First-principles data

Task: estimate the DFT (r2SCAN) result for RbNpGeO5 in C2/c.
Answer: valence-band hole effective mass at an angle of 18° to the reciprocal axis a* 11 m_e and effective mass of holes in the b direction 40 m_e

Q: What does r2SCAN+rVV10 shifted to the HSE06 gap give for triclinic C₉H₄OF₄ in P1?
A: The refractive index at 589 nm for light polarized at 33° to a is 1.47, the 589 nm refractive index along an indicatrix axis inclined at 28° to b is 1.78 and the refractive index at 34° from [001] at a wavelength of 589 nm is 2.15.

Task: estimate the DFT (r2SCAN) result for orthorhombic Au1 O1 Sc4 Sn1 in Cmcm.
Answer: Sc 3d PDOS at EF (states/eV/Sc atom) 0.82, Au 5d PDOS at EF (states/eV/Au atom) 0.058, Sn 5s PDOS at EF (states/eV/Sn atom) 0.003, Sn 5p PDOS at EF (states/eV/Sn atom) 0.093 and O 2p PDOS at EF (states/eV/O atom) 0.016

Task: estimate the r2SCAN+rVV10 result for rhombohedral Cs1 La1 S2 in R3̄m.
Answer: average Cs Bader charge 0.79 e, average La Bader charge 1.93 e and average S Bader charge -1.36 e